Simulation summary

Within r²SCAN+rVV10, CaAu2F12 in C2 is found to have an energy above hull of 0.0 meV/atom, a cohesive energy of 3.06 eV/atom, a density of 5.24 g/cm³ and a formation energy with spin-orbit coupling of -1.729 eV/atom.
Within r²SCAN shifted to the HSE06 gap, CeClO3Sc in #12 is found to have an onset of direct absorption at 1 per μm of 3.58 eV, a theoretical onset above band gap of 0.02 eV, an onset of direct absorption at 10 per μm of 3.74 eV, a direct absorption at 589 nm of 0.00 per μm and an efficiency of an ideal solar cell 0.5 μm thick by direct absorption of 0.9 %.
Br6KMgTb in #163 was studied in r²SCAN+rVV10 (remark: 4f levels left out), where its energy above hull equals 28 meV/atom and its density equals 3.89 g/cm³.
C13H10CrO5S in P-1 was studied in r²SCAN+rVV10, where its electrons per atom (filled shells, O 2p) equals 4.4, its band centre from the valence band top (filled shells, O 2p) equals -6.25 eV, its electrons per atom (filled shells, S 3p) equals 3.7 and its band centre from the valence band top (filled shells, S 3p) equals -4.00 eV.
L21 AlRu2Ti was studied in r²SCAN, where its states at the Fermi level per eV per atom of its element (Ru 4d) equals 0.98, its states at the Fermi level per eV per atom of its element (Ti 3d) equals 0.66 and its states at the Fermi level per eV per atom of its element (Al 3p) equals 0.50.
F6GeK2V in #2 was studied in r²SCAN+U, where its magnetic moment equals 0.30 μB/atom.
The 121Sb Mössbauer spectrum of La3Sb4Sc in #13 was studied in r²SCAN+rVV10, where its mean isomer shift against InSb equals 1.04 mm/s.
NaIn5Se8 in P-42m was studied in r²SCAN+rVV10, where its nearest neighbours (In–Se) equals 2.55 Å and its nearest neighbours (Na–Se) equals 2.82 Å.
Within r²SCAN, BaPtZn2P in I4mm is found to have a volume of 20.4 Å³/atom.
NbMo2Fe9 in R-3m was studied in r²SCAN, where its states at the Fermi level equals 0.81 per eV per atom.
Within r²SCAN+U shifted to the HSE06 gap, O11Sr4V4 in #6 is found to have a theoretical onset above band gap of 0.08 eV, an onset of direct absorption at 10 per μm of 1.86 eV, a direct absorption at 589 nm of 30 per μm and an efficiency of an ideal solar cell 0.5 μm thick by direct absorption of 28.0 %.
Within r²SCAN+rVV10 shifted to the HSE06 gap, CsLiUS3 in Cmcm is found to have a refractive index at long wavelengths of 2.11, an electronic permittivity of 4.47, a refractive index at 589 nm of 2.21, a birefringence at long wavelengths of 0.178, a birefringence at 589 nm of 0.241 and an onset of direct absorption at 1 per μm of 2.84 eV.
Within r²SCAN, Y4ScAg5 in P4/mmm is found to have an interband ε2 (0.5 eV) of 64, an interband ε2 (0.75 eV) of 52, an interband ε2 (1 eV) of 19, an interband ε2 (1.25 eV) of 9.5, an interband ε2 (1.5 eV) of 6.7 and an interband ε2 (2 eV) of 6.0.
Co2CuY2 in #71 was studied in r²SCAN, where its field gradient Vzz (Y) equals 6.14 ×10²¹ V/m², its field gradient's asymmetry (Y) equals 0.72, its field gradient Vzz (Co) equals -3.30 ×10²¹ V/m², its field gradient's asymmetry (Co) equals 0.41, its quadrupole coupling size (Co) equals 33.5 MHz and its highest NQR line (Co) equals 7.06 MHz.
BiHfTi3 in #12 was studied in r²SCAN (remark: metallic, and in good metals electrons carry most of the heat), where its bulk over shear modulus equals 1.95, its longitudinal sound speed equals 4.34 km/s, its transverse sound speed equals 2.40 km/s, its mean sound speed equals 2.67 km/s, its Debye temperature equals 292 K and its minimum lattice thermal conductivity equals 0.69 W/(m K).
Within r²SCAN+rVV10, Zn2AsBr in I-42d is found to have a quadrupole coupling size (As) of 0.987 MHz, a highest NQR line (As) of 0.493 MHz, a field gradient Vzz (Br) of -0.25 ×10²¹ V/m², a field gradient's asymmetry (Br) of 0.00, a quadrupole coupling size (Br) of 1.87 MHz and a highest NQR line (Br) of 0.933 MHz.